## gas-phase dissociative electron attachment e⁻ + ScHEt2 → ScEt2⁻ + H
r2SCAN-D4//ωB97X-D3(BJ) results
remark: not checked against measurements
thermochemical threshold energy at 0 K: 2.47 eV

## gas-phase dissociative electron attachment e⁻ + Ta(NEt)H3 → TaH3⁻ + NEt
PBE0-D3(BJ)//ωB97X-D3(BJ) results
remark: not checked against measurements
thermochemical threshold energy at 0 K: 5.47 eV

## dissociative ionization of gaseous Ir(SiH₃)(CO)₃ to Ir(SiH₃)(CO)₂⁺ + CO + 2e⁻ by electron impact
CCSD(T)//ωB97X-D3(BJ) results
remark: not checked against measurements
thermochemical threshold energy at 0 K: 9.69 eV

## the gas-phase dissociative ionization e⁻ + SiCl2I2 → SiClI2⁺ + Cl + 2 e⁻
PBE0-D3(BJ)//ωB97X-D3(BJ) results
remark: not checked against measurements
thermochemical threshold energy at 0 K: 11.77 eV